Computed values

[WC] WRh (P4/mmm, no. 123), (110)-oriented surface, 9.7 Å thick: work function = 4.32 eV
[r²SCAN-L] VRh (P4/mmm), Ge substituting for Rh, 1 in 16 (remark: doubtful: it includes the strain energy of another functional's geometry): substitution energy = -0.03 eV
[PBEsol+DMFT] MoCuAl4 (P4/mmm, no. 123), Mo-site Cr (Cr_Mo), on 1 of 4 sublattice sites: largest lasting moment of a d shell in the paramagnet = 3.436 μB, largest instantaneous moment of a d shell = 3.687 μB
[r²SCAN+D3(BJ)] InGa3Se4 (Cm), sheet, 1 layer: formation energy = -0.61 eV per atom
[HSE06] BaPdP (P-6m2), (11-20) surface, 10.4 Å film: work function = 3.13 eV
[r²SCAN+D3(BJ)] Hf2ZrNbN4 (R-3m, no. 166), (11-20)-oriented surface, 7.9 Å thick: density of states within about 0.2 eV of the Fermi level = 0.477 states/eV per atom
[PBEsol] NaSO2Br (P21/m, no. 11), neutral S-on-Br antisite (S_Br), 30-site supercell: net spin moment of the cell = 1 μB, largest spin moment on one atom = 0.160 μB
[vdW-DF-C09] Y2AgNi3Ge4 (C222, no. 21), Ge-site Al (Al_Ge) (site 2 of 3), on 1 of 12 sublattice sites (remark: doubtful: it includes the strain energy of another functional's geometry): substitution energy = -0.18 eV